Calculated properties

With r2SCAN+rVV10 with HSE06 band edges, we obtain for orthorhombic MoO$_3$ (100) on a cubic ZnSe (110) substrate a valence band discontinuity ΔE$_v$ (positive if higher in MoO$_3$) of -2.97 eV and a conduction band discontinuity ΔE$_c$ (positive if higher in MoO$_3$) of -2.11 eV.
With r2SCAN+rVV10 with HSE06 band edges, we obtain for tetragonal BaS$_3$ (001) on a cubic C (100) substrate a valence band discontinuity ΔE$_v$ (positive if higher in BaS$_3$) of 0.0590 eV and a conduction band discontinuity ΔE$_c$ (positive if higher in BaS$_3$) of -2.79 eV.
With r2SCAN+rVV10, we obtain for orthorhombic Hf$_3$AlN (010)/cubic CaO (100) (remark: this method failed a lab check: work of separation) an ideal work of separation (W$_{sep}$) of 1.71 J/m2.
Calculations on tetragonal Nb$_4$O$_5$ (100) on a cubic NaCl (100) substrate, coincidence cell 2 with r2SCAN+rVV10 with HSE06 band edges (remark: this method failed a lab check: a barrier's change between two metals on one substrate) yield a barrier height Φ$_{Bn}$ of 1.88 eV and a barrier height Φ$_{Bp}$ of 4.81 eV.
Calculations on cubic CaF$_2$ (110)/orthorhombic NdGaO$_3$ (001), coincidence cell 2 with r2SCAN+rVV10 yield an ideal work of separation (W$_{sep}$) of 1.43 J/m2, a minimum atom–atom distance between film and substrate of 2.25 angstrom and a dipole-induced potential shift at the interface of -2.43 eV.
With r2SCAN+rVV10 with HSE06 band edges, we obtain for tetragonal PdHg (101) on a rhombohedral CaSnF$_6$ (11$\bar{2}$0) substrate (remark: this method failed a lab check: a barrier's change between two metals on one substrate) a barrier height Φ$_{Bn}$ of 1.55 eV and a barrier height Φ$_{Bp}$ of 6.42 eV.
Calculations on tetragonal AlGaAs$_2$ (100) [zincblende (110)]/tetragonal ZnAl$_2$Te$_4$ (100) with r2SCAN+rVV10 yield an ideal work of separation (W$_{sep}$) of 0.302 J/m2, a minimum atom–atom distance between film and substrate of 2.59 angstrom and a dipole-induced potential shift at the interface of -0.126 eV.
With r2SCAN+rVV10 with HSE06 band edges, we obtain for hexagonal WN (10$\bar{1}$0) on a cubic AlSb (100) substrate, coincidence cell 2 (remark: this method failed a lab check: a barrier's change between two metals on one substrate) a barrier height Φ$_{Bn}$ of 1.55 eV and a barrier height Φ$_{Bp}$ of -0.000660 eV.
Calculations on a HfS$_3$/MoTeSe heterobilayer with r2SCAN+rVV10 with HSE06 band edges (remark: this method failed a lab check: barrier for holes) yield a valence band discontinuity ΔE$_v$ (positive if higher in MoTeSe) of 0.771 eV.
Calculations on the junction between LaGaO$_3$ and KTa$_{0.5}$Nb$_{0.5}$O$_3$, (001) orientation, at the in-plane lattice constant of GdScO$_3$ with a dielectric-dependent hybrid+SOC yield a valence band discontinuity ΔE$_v$ (positive if higher in LaGaO$_3$) of -0.0185 eV, a theoretical bandgap of LaGaO$_3$ of 5.56 eV and a theoretical bandgap of KTa$_{0.5}$Nb$_{0.5}$O$_3$ of 3.33 eV.
With DFT (r2SCAN), we obtain for SrCaMn$_2$O$_6$ (strontium calcium manganese oxide) in P2$_1$/m an E$_{form}$ of -2.6 eV atom⁻¹.
With r2SCAN+rVV10 with HSE06 band edges, we obtain for P-4m2 Si3Ge(112) [diamond structure (110)] on Cmc21 Zn2PN3(100) a valence band discontinuity ΔE$_v$ (positive if higher in Si$_3$Ge) of 2.27 eV and a conduction band discontinuity ΔE$_c$ (positive if higher in Si$_3$Ge) of -1.12 eV.
Calculations on Pm-3m CsCl(100) on I4mm Pb2ZrTiO6(110) [perovskite (100)] with r2SCAN+rVV10 yield an ideal work of separation (W$_{sep}$) of 0.555 J/m2, a minimum atom–atom distance between film and substrate of 2.62 angstrom and a dipole-induced potential shift at the interface of 0.0131 eV.
With r2SCAN+rVV10, we obtain for orthorhombic SrN$_6$ (113)/tetragonal CuGaSe$_2$ (101) an ideal work of separation (W$_{sep}$) of 0.553 J/m2, a minimum atom–atom distance between film and substrate of 2.08 angstrom and a dipole-induced potential shift at the interface of -1.24 eV.
Calculations on cubic KZnF$_3$ (100)/tetragonal ZrO$_2$ (001) with r2SCAN+rVV10 yield an ideal work of separation (W$_{sep}$) of 1.22 J/m2, a minimum atom–atom distance between film and substrate of 1.86 angstrom and a dipole-induced potential shift at the interface of -0.739 eV.
Calculations on cubic Bi$_4$Si$_3$O$_{12}$ (110) on a cubic CdS (110) substrate with r2SCAN+rVV10 with HSE06 band edges yield a valence band discontinuity ΔE$_v$ (positive if higher in Bi$_4$Si$_3$O$_{12}$) of -1.36 eV and a conduction band discontinuity ΔE$_c$ (positive if higher in Bi$_4$Si$_3$O$_{12}$) of 1.36 eV.
With DFT (r2SCAN), we obtain for AuTi on amorphous Al2O3 (remark: a learned potential made the glass; this method failed a lab check: effective work function on HfO₂) a metal gate effective work function of 4.05 eV.
Calculations on the In$_2$AsP (001)–RhSi interface with r2SCAN with HSE06 band edges (remark: this method failed a lab check: a barrier's change between two contacts on one III–V crystal; this method failed a lab check: a barrier's change between two nitrides or other such compounds on Si or Ge) yield a barrier height Φ$_{Bn}$ of -0.00827 eV and a barrier height Φ$_{Bp}$ of 0.759 eV.
Calculations on In0.75Ga0.25As/AlSb on In0.875Al0.125As(001) with HSE06+SOC yield a conduction band discontinuity ΔE$_c$ (positive if higher in AlSb) of 1.26 eV, a valence band discontinuity ΔE$_v$ (positive if higher in In$_{0.75}$Ga$_{0.25}$As) of -0.259 eV, a theoretical bandgap of In$_{0.75}$Ga$_{0.25}$As of 0.330 eV and a theoretical bandgap of AlSb of 1.33 eV.
With r2SCAN+rVV10 with HSE06 band edges, we obtain for Fm-3m NaF(100) on P42/mnm MgH2(100) a valence band discontinuity ΔE$_v$ (positive if higher in NaF) of -2.80 eV and a conduction band discontinuity ΔE$_c$ (positive if higher in NaF) of 1.15 eV.
Calculations on Cr (110)/corundum-structured Al$_2$O$_3$ (11$\bar{2}$0) with r2SCAN+rVV10 with HSE06 band edges yield a barrier height Φ$_{Bn}$ of 3.36 eV.
With hybrid DFT (HSE06), we obtain for BiGaGe$_7$O$_{18}$ in P$\bar{4}$2$_1$m a theoretical band gap of 0.6 eV.
Calculations on yttrium oxide (Y$_2$O$_3$) in R$\bar{3}$c with an optimally tuned hybrid with spin-orbit coupling yield a theoretical band gap of 6.9 eV. In the lab, Y2O3 (Ia-3) shows a band gap of 5.5 eV.
Calculations on monoclinic Bi$_2$Se$_3$O$_{10}$ (100)/tetragonal HfO$_2$ (100) with r2SCAN+rVV10 yield an ideal work of separation (W$_{sep}$) of 0.986 J/m2, a minimum atom–atom distance between film and substrate of 1.79 angstrom and a dipole-induced potential shift at the interface of 1.97 eV.
Calculations on orthorhombic YGe (010)/rhombohedral BaTiO$_3$ (11$\bar{2}$0) with r2SCAN+rVV10 (remark: this method failed a lab check: work of separation) yield an ideal work of separation (W$_{sep}$) of 1.47 J/m2.
With r2SCAN+rVV10, we obtain for Fm-3m LiF(100) on P42/mnm NiF2(110) an ideal work of separation (W$_{sep}$) of 0.691 J/m2, a minimum atom–atom distance between film and substrate of 1.86 angstrom and a dipole-induced potential shift at the interface of -2.52 eV.
Calculations on SnZn in contact with ZrO$_2$ with DFT (r2SCAN) (remark: a learned potential made the glass) yield a Φ$_m$ of the separated electrode of 4.14 eV and an unrelaxed interfacial separation energy per unit area of 0.716 J/m2.
With r2SCAN+rVV10, we obtain for Fm-3m Al(100) on Pnma SrZrO3(001), fit 4 a minimum atom–atom distance between film and substrate of 1.81 angstrom and a dipole-induced potential shift at the interface of 2.05 eV.
With DFT (r2SCAN), we obtain for CrIr in contact with HfO$_2$ (remark: a learned potential made the glass) a Φ$_m$ of the separated electrode of 4.39 eV and an unrelaxed interfacial separation energy per unit area of 2.89 J/m2.
With DFT (r2SCAN), we obtain for NiGa on InAs(110) an interfacial energy of 0.932 J/m2.
With r2SCAN+rVV10 with HSE06 band edges, we obtain for cubic GaAs (110) on an orthorhombic BaPdS$_2$ (010) substrate a valence band discontinuity ΔE$_v$ (positive if higher in GaAs) of 1.02 eV and a conduction band discontinuity ΔE$_c$ (positive if higher in GaAs) of 1.12 eV.
Calculations on Pca21 HfO2(210) on P63mc GaN(11-20) with r2SCAN+rVV10 yield an ideal work of separation (W$_{sep}$) of 1.65 J/m2, a minimum atom–atom distance between film and substrate of 1.89 angstrom and a dipole-induced potential shift at the interface of -0.564 eV.